Simulation summary

With r²SCAN, we obtain for a (100) film of Ba2CdB2O6 (about 8 Å thick, with Pb for the outermost Ba) an ionization energy of 5.67 eV.

Calculations on a (100)-oriented surface of FrCuO (francium copper oxide) [Cmcm] (film thickness 12.2 Å) with HSE yield an ionization energy of 2.96 eV.

With r²SCAN, we obtain for a (100)-oriented surface of EuSnF₇ (europium tin fluoride) [P2₁] (film thickness 11.8 Å) an ionization energy of 8.82 eV.

With r²SCAN, we obtain for a (100)-oriented surface of tetragonal CsAuBr₃ perovskite [I4/mmm] (film thickness 15.3 Å) an ionization energy of 6.41 eV.

Calculations on a (100)-oriented surface of LuInO₃ (lutetium indium oxide) [Pnma] (film thickness 11.4 Å) with r²SCAN yield an ionization energy of 6.04 eV.

Calculations on a (100)-oriented surface of NbAsO₅ [P4/n] (film thickness 9.9 Å) with HSE12+SOC yield an ionization energy of 9.14 eV.

With r²SCAN, we obtain for an atomically thin sheet of SnTe (tin telluride) [Pnma] (layer count 2) an ionization energy of 4.14 eV.

With PBEsol+D3(BJ), we obtain for a (112̄0)-oriented surface of KZnP (potassium zinc phosphide) [P6₃/mmc] (film thickness 6.1 Å) an ionization energy of 3.73 eV.

With vdW-DF3-opt1, we obtain for a sheet of Sb6S3Se2Te4 [Cm] (1 layer) (remark: doubtful) an ionization energy of 5.21 eV.

Calculations on a (001)-oriented surface of scheelite-type SrCrO₄ (film thickness 6.1 Å) with r2SCAN+rVV10 yield an ionization energy of 7.27 eV.

With LAK, we obtain for a (112̄0)-oriented surface of Ge₃SeTe₂ [P3m1] (film thickness 10.2 Å) an ionization energy of 4.87 eV.

Calculations on a (110)-oriented surface of Ca₃SnSe₄ (calcium tin selenide) [P4/mmm] (film thickness 8.8 Å) with r²SCAN yield an ionization energy of 4.02 eV.

Calculations on a (001)-oriented surface of CaV₂O₆ (calcium vanadium oxide) [C2/c] (film thickness 5.6 Å) with HSE yield an ionization energy of 9.42 eV.

Calculations on a (101)-oriented surface of NaAlH₄ (sodium aluminum hydride) [I4₁/a] (film thickness 4.5 Å) with r²SCAN yield an ionization energy of 6.74 eV.

With GGA-PBEsol, we obtain for a (010)-oriented surface of TlF₃ (thallium fluoride) [Pnma] (film thickness 10.6 Å) an ionization energy of 9.64 eV.

Calculations on the (010) surface of In2Al2PSb3 [Cm] (8.7 Å film) with GGA-PBEsol yield an ionization energy of 4.94 eV.

Calculations on an atomically thin sheet of Ge₂AlTaO₆ [R3] (layer count 2) with r2SCAN+rVV10 (remark: doubtful) yield an ionization energy of 5.72 eV.

With HSEsol, we obtain for an atomically thin sheet of rhombohedral As (layer count 2) an ionization energy of 5.40 eV.

With rVV10, we obtain for an atomically thin sheet of Hf₂SnSe₆ (hafnium tin selenide) [C2/m] (layer count 2) an ionization energy of 5.90 eV.

With LDA, we obtain for a (010)-oriented surface of VCoNi₂Si₅ (vanadium cobalt nickel silicide) [Imm2] (film thickness 3.8 Å) an ionization energy of 4.73 eV.

With HSE, we obtain for a (110)-oriented surface of Cs₃H₂F [I4/mmm] (film thickness 6.1 Å) an ionization energy of 3.64 eV.

Calculations on an atomically thin sheet of SrGe₂P₂ [R3̄m] (layer count 2) with rev-vdW-DF2 yield an ionization energy of 4.04 eV.

With r²SCAN, we obtain for a (100)-oriented surface of LuCoO₃ perovskite (film thickness 5.4 Å) an ionization energy of 5.30 eV.

Calculations on a (110)-oriented surface of Ba₂AuP (barium gold phosphide) [Fm3̄m] (film thickness 16.5 Å) with HSE03 yield an ionization energy of 3.12 eV.

With TASK, we obtain for a (0001)-oriented surface of Li₃As (lithium arsenide) [P6₃/mmc] (film thickness 7.8 Å) an ionization energy of 2.82 eV.

Calculations on a (010)-oriented surface of Ag₃AuS₂ (silver gold sulfide) [Ibam] (film thickness 12.7 Å) with HSE12+SOC yield an ionization energy of 5.45 eV.

With PBEsol+D3, we obtain for a (100)-oriented surface of Zn₄STe₃ [I4̄2m] (film thickness 11.8 Å) an ionization energy of 4.70 eV.

Calculations on the (010) surface of wolframite-type GaTaO4 [P2/c] (16.7 Å film) with SOGGA yield an ionization energy of 7.43 eV.

With HSE06@PBE, we obtain for a sheet of Ga4Se3S [Cm] (1 layer) (remark: doubtful) an ionization energy of 6.41 eV.

Calculations on a (110)-oriented surface of NaAgC₂ (sodium silver carbide) [P4/mmm] (film thickness 10.5 Å) with TASK yield an ionization energy of 5.48 eV.

With r2SCAN+SOC, we obtain for an atomically thin sheet of Mo₂S₂SeTe (remark: doubtful) an ionization energy of 5.18 eV.

Calculations on the (100) surface of Ba2HgAsBi [Cmc21] (7.2 Å film) with HSE yield an ionization energy of 3.72 eV.